DFT results

Compound & Space group & Case & Functional & Remark & Result \\
\hline
corundum (aluminium oxide) & - & nearest-neighbor C_O–C_Al pair, charge +3, atom: C with 2 O at 1.48 to 1.51 Å, 1 C at 1.49 Å and 1 Al at 2.16 Å, part of the defect & PBEsol ΔSCF on r2SCAN geometries & such values missed their lab check; less sure, as charge may have moved towards the hole & C 1s core-level shift with respect to C_Al in the +1 charge state -3.07 eV \\
reaction [Mn(NH3)3(H2O)3]²⁺ ⇌ [Mn(NH3)3(OH)(H2O)]⁺ + H2O + H⁺ in aqueous solution & - & - & LC-ωPBE-D3(BJ)/SMD//B3LYP-D4 with no outer waters and a literature proton hydration energy & the same calculation in ωB97M-V/SMD missed its lab check; the method's mean absolute error on like measurements is 4.1 log units & pKa value at 25 °C 12.2 \\
polar orthorhombic (Pca21) HfO2 with Ta on 12.5% of the cation sites and N on 6.25% of the anion sites & - & stress-free, one quasi-random Hf28Ta4O60N4 cell & r2SCAN+rVV10 & - & cell volume normalized per cation site 32.87 Å³; mean polar shift of the anions from ideal fluorite positions 0.286 Å \\
titanium diboride & P6/mmm, No. 191 & point defect Ni_Ti & r2SCAN meta-GGA & not checked against measurements; may not be converged with the cell's size & dissolution energy of Ni with elemental bulk Ni and Ti as reference states 4.73 eV \\